[DFT-PBE] NdMn2SiC (Cmcm, orthorhombic): shear modulus = 84 GPa, Young's modulus of elasticity = 209 GPa
[DFT (r2SCAN)] CeRhPd2 (P4/mmm): shear modulus = 54 GPa, Young's modulus of elasticity = 145 GPa
[r2SCAN+rVV10] Ag8Ge (I4/mmm, tetragonal): shear modulus = 27 GPa, Young's modulus of elasticity = 74 GPa
[DFT (r2SCAN)] zinc metagermanate ilmenite: shear modulus = 62.7 GPa, Young's modulus of elasticity = 170 GPa